1. (110) Ca2Au3Al4Si2 surface (Cmmm), 8.1 Å film: MS0 density of states within about 0.2 eV of the Fermi level 0.411 states/eV per atom
2. VNiPtSi3 (I212121): optPBE-vdW density of states within about 0.4 eV of the Fermi level 0.670 states/eV per atom, spin polarisation near the Fermi level 24.84 %, largest spin moment on one atom 0.499 μB